First-principles data

formula	case	theory	remark	stable charge state for EF from EV to EC in GaN [e]
O substituted for the threefold-coordinated N of a dangling bond backed by three Ga, near the HfO2/GaN(0001) interface	1.2 Å inside GaN from interface 2, HfO2/GaN on the (000-1) N face	r2SCAN	one site in one model; shallow levels aren't counted	0.00
F-decorated V_O near the interface between SiO2 and the polar GaN surfaces	depth 1.2 Å in a-SiO2 from interface 1 with the Ga face (0001) of GaN	r2SCAN	one site in one model; shallow levels aren't counted	1
C on N's site with added H near the interface of Si3N4 on the polar faces of GaN	1.4 Å inside GaN from interface 1, Si3N4/GaN on the (0001) Ga face	r2SCAN	one site in one model; shallow levels aren't counted; its depth differs with its charge	0.00